First-principles data

| compound | space group | theory | E_f [eV per atom] |
|---|---|---|---|
| Sc2Pt2Zn | P4/mbm | r²SCAN | -1.03 |
| IrIn₂SnBr | P4/mmm | r2SCAN+rVV10 | -0.50 |
| Ca₂PtSn | P2₁/m | r²SCAN | -0.82 |
| Rb2CdGeI6 | R-3 | r2SCAN+rVV10 | -0.96 |
| Zr₂PdCu | Amm2 | r²SCAN | -0.39 |
| YScBr₃ | C2/m | r2SCAN+rVV10 | -1.69 |
| Ba₂CaPt₄Zn₃ | P4̄m2 | r²SCAN | -0.73 |
| Ba₂YbAmO₆ | C2/m | r²SCAN | -3.10 |
| CsRbBi₂O₄ | C2 | r²SCAN | -1.45 |
| Li2Ag2Au2InAl | P-4m2 | r²SCAN | -0.39 |
| Fr₂RbScAt₆ | Fm3̄m | r2SCAN+rVV10 | -1.35 |
| NbV₂Mo₂ | R3̄m | r²SCAN | -0.09 |
| Ba₆Bi₂SbI₃ | C2/m | r2SCAN+rVV10 | -1.61 |
| NaUSb₂S₆ | R3 | r2SCAN+rVV10 | -0.87 |
| C6H4F2O | P212121 | r2SCAN+rVV10 | -0.47 |
| C₇H₆N₄NiS₂ | P2₁/c | r2SCAN+rVV10 | 0.02 |